Within optB86b-vdW, 8-layer WSe2 with AbA BcB CaC AbA BcB CaC AbA BcB stacking (site order: bottom to top, uppercase = anion) (remark: not checked against measurements; sensitive to the choice of valence shells) is found to have an interlayer binding energy (per interface) of 24.88 meV/Å². a 5-layer stack of MoS2 in AbA BcB CaC BcB CbC stacking (sites lettered from the bottom, anions in capitals) was studied in optB86b-vdW (remark: not checked against measurements; this method probably binds layers somewhat too strongly), where its interlayer binding energy (per interface) equals 25.26 meV/Å². WS2, 5 layers, stacking sequence AbA/BcB/CaC/AbA/BaB (site order: bottom to top, uppercase = anion) was studied in optB86b-vdW (remark: not checked against measurements; this method probably binds layers somewhat too strongly), where its interlayer binding energy (per interface) equals 25.18 meV/Å².